Computed values

Calculations on an O atom (bonded to 2 Ga and 1 Zn; 2.69 Å from the defect) at an O vacancy (charge 0; the missing O was bonded to 3 Ga; nearest metals Ga at 1.5 Å, Ga at 1.6 Å, Ga at 2.6 Å, Ga at 3.5 Å and Zn at 3.5 Å) in a-In–Ga–Zn–O with cation ratio In:Ga:Zn = 1:4:1 with LAK on r2SCAN geometries (remark: such values missed their lab check; a learned potential made the glass; the sign means little, as η is near 1) yield a ¹⁷O quadrupole coupling C_Q (eQV_zz/h) of 4.04 MHz.
With transition-state theory on r2SCAN+rVV10, we obtain for the reaction Ca-O + HF → Ca-F + H-O of one molecule with one Ca-O bond in amorphous CaMgSi2O6 (at one 2.36 Å bond picked as typical, with the attacked Ca bonded to 6 O, and the leaving O to 1 Si, 1 Mg and 1 Ca at angles of 104° and 129° to the bond) (remark: not checked against measurements; a learned potential made the glass; other bonds change too; rough, as the saddle's unstable mode wasn't resolved; the attacked bond doesn't fully break; no tunnelling or back reaction) a pre-exponential factor including the ZPE term at 25 °C (log10 of the value in s⁻¹) of 11.8, a pre-exponential factor including the ZPE term at 400 °C (log10 of the value in s⁻¹) of 12.3 and a pre-exponential factor including the ZPE term at 900 °C (log10 of the value in s⁻¹) of 12.5.